Simulation summary

Task: estimate the GGA-PBE result for GaAlSe3 (R32).
Answer: bulk modulus B_0 69 GPa

Q: What does GGA-PBE give for the (001) surface of HfZr2N3 (I4/mmm) (13.7 Å film)?
A: The electron work function is 2.12 eV.